formula & symmetry & case & functional & remark & result & experiment \\
\hline
Rb₂CdSiTe₄ & C2, monoclinic & - & r2SCAN+rVV10 & - & calculated direct band gap 2.03 eV & - \\
chalcopyrite-type CuFeSe₂ & - & - & DFT-r2SCAN & - & ρ_calc 5.45 g/cm³; decomposition energy ΔEd (compound minus competing phases) 29 meV atom⁻¹; atomization energy per atom 3.76 eV atom⁻¹ & density = 5.45 g/cm³ (eskebornite, X-ray density) \\
TlLaSe₂ & Fd3̄m, cubic & - & r2SCAN+rVV10 & - & compression modulus 43 GPa & - \\
FeIrO₂ & R3̄m, rhombohedral & - & Meep, on r2SCAN+U & - & wire-grid PER at 365 nm 16.4 dB; wire-grid polarizer transmittance at 365 nm 61 % & - \\
CrHfSbO₆ & Pnc2, orthorhombic & - & r2SCAN+U & without scattering by spins & κph,a (300 K, r2SCAN+U BTE) 14.54 W m-1 K-1; κ_lat,b (300 K, BTE, r²SCAN+U) 12.76 W m-1 K-1; κph ∥ c (300 K, BTE, r2SCAN with Hubbard U) 8.70 W m-1 K-1; largest principal value of the r2SCAN+U BTE lattice thermal conductivity tensor at 300 K 14.54 W m-1 K-1; orientation-averaged κph at 300 K with all elements monoisotopic (Boltzmann transport, r2SCAN with a Hubbard U correction) 12.11 W m-1 K-1 & - \\
Y₅ZnSb₄ & I4/m, tetragonal & - & DFT-r2SCAN & - & mean atomic volume 29.3 Å^3/atom & - \\
ordered Hf₀.₅Zr₀.₅O₂ & P4̄m2, tetragonal & - & DFT-HSE06 & - & calculated direct band gap 6.05 eV; ρ_calc 8.31 g/cm³; decomposition energy ΔEd (compound minus competing phases) 42 meV atom⁻¹ & - \\
LiLa₃Y₃Al₃Se₁₄(202̄1) surface & P3, trigonal & - & r2SCAN+rVV10 & - & specific surface energy 0.72 J/m2 & - \\
Ti₃ReO₈ & P2/m, monoclinic & - & DFT-r2SCAN & - & ρ_calc 5.99 g/cm³; decomposition energy ΔEd (compound minus competing phases) 32 meV atom⁻¹; atomization energy per atom 6.57 eV atom⁻¹ & - \\
Ag₃HgNbO₄ & P1, triclinic & - & DFT-r2SCAN & - & calculated Eg 1.72 eV & - \\
Cs₄TiSiAs₄ & I222, orthorhombic & temperature: 900, bands: hse06, carriers: holes, doping: 19 & strained cells' stresses (r2SCAN) & - & longitudinal modulus M passed to AMSET 27 GPa & - \\
Ga2GeSe & P-4m2 & - & G₀W₀@r2SCAN, with spin-orbit coupling where it matters, averaged at 300 K, over all directions & - & average electron effective mass (G0W0) 0.11 m_0 & - \\
Mn₂SbTe & P6̄m2, hexagonal & - & DFT-r2SCAN & the magnetic order is undecided & largest atom-resolved magnetic moment 4.21 Bohr magnetons; net magnetization 0.00 T; magnitude of the spin polarisation of the Fermi-level density of states 0.00 %; energetic preference for ferromagnetism over the lowest-lying alternative ordering -2 meV per magnetic atom & - \\
Mg₂ZnAs₂ & Fdd2, orthorhombic & - & r2SCAN+rVV10 & - & compression modulus 49 GPa & - \\
PtGeSe(201) surface & P2₁3, cubic & - & r2SCAN+rVV10 & - & specific surface energy 1.47 J/m2 & - \\
TaPt₂(031) surface & Immm, orthorhombic & - & DFT-r2SCAN & - & specific surface energy 2.42 J/m2 & - \\